Computed values

- (10$\bar{1}$0) LaCl$_{3}$ surface, top La atom (originally bonded to 8 Cl) carrying 3 NH2 (the surface has 3 Cl fewer), 1.96 nm² surface cell: r²SCAN+rVV10 (remark: a state may be metastable) Bader charge of the La atom 2.15 e, Q$_{Bader}$(ligands, total) -1.97 e, outward displacement of the La atom -0.08 Å, shortest lanthanum–surface bond length 2.95 Å, remaining surface coordination of the La atom, ligands excluded 5